Computed values

Calculations on C26H26Cl2N2S3 (space group P-1) with HSE06+D3(BJ) yield a calculated electronic band gap of 1.55 eV. With HSE, we obtain for BaCoC2O6 (space group R-3m) (spins alternating (10-11) planes) (remark: doubtful: the cells may be in different spin or electronic states, so their differences needn't come from the stated change) a calculated electronic band gap of 4.63 eV. With GGA-PBEsol, we obtain for Hf5ZrRh4 (space group P4/mmm) a calculated electronic band gap of 0.00 eV. With N12, we obtain for Pb2ZnSnTe4 (space group P2/m) a calculated electronic band gap of 0.00 eV. Calculations on SrB2Te4 (space group I422) with GGA-PBEsol (remark: doubtful: the gap is so narrow that the bands may be crossed or inverted) yield a calculated electronic band gap of 0.10 eV. With DD-RSH-CAM, we obtain for SrPtI6 (space group R-3m) a calculated electronic band gap of 0.94 eV. With HSE, we obtain for MnNi6Cu (space group P4/mmm) a calculated electronic band gap of 0.00 eV. Calculations on SrAgAl3Ga3 (space group P4mm) (-0.5% biaxial strain in the (100) plane) with optB88-vdW yield a calculated electronic band gap of 0.00 eV.